Crystal & Space group & System & Functional & Remark & Density of states within about 0.2 eV of the Fermi level [states/eV per atom] \\
\hline
In2GaTe2Se & Imm2 & (100) surface, 4.2 Å film & HSE06 & doubtful & 0.354 \\
Au$_2$SnBi(001) surface & Pmmn, orthorhombic & t$_{film}$ = 7.8 Å & PBEsol & - & 0.465 \\
YbHg(110) surface & Pm$\bar{3}$m, cubic & t$_{film}$ = 15.6 Å & optB86b-vdW & doubtful & 0.632 \\
Nb2Mo3Si10 & Fmmm & (010) surface, 8.0 Å film & TM & - & 0.478 \\